When the Ba2LaRh(101) surface [P4/nmm, no. 129] (8.0 Å film) is calculated with SOGGA, the work function is 2.37 eV.
When the Ta4NiP(101) surface [P4/mcc, no. 124] (3.8 Å film) is calculated with r2SCAN, the work function is 4.06 eV.
When the Ti5Fe4Ga(101) surface [P4/mmm, no. 123] (5.7 Å film) is calculated with PBEsol, the work function is 4.00 eV.
We ran HSE06 on the Ga8Al3(100) surface [C2/m, no. 12] (12.8 Å film) and found that its work function is 4.33 eV.
We ran HSE06 on the MnFe2Ni3(101) surface [P4/mmm, no. 123] (7.2 Å film) (remark: doubtful) and found that its work function is 4.14 eV.
When a slab model of the (0001) surface of TaCo2Ni (about 12 Å thick (on the ordered crystal's own axes), with Cu for the outermost Co) is calculated with PBEsol, the work function is 4.77 eV.
We ran r2SCAN on the CePtIn(10-10) surface [P-62m, no. 189] (6.5 Å film) and found that its work function is 2.89 eV.
We ran PBEsol on the BaIr(11-20) surface [P63/mmc, no. 194] (5.3 Å film) (remark: doubtful) and found that its work function is 1.74 eV.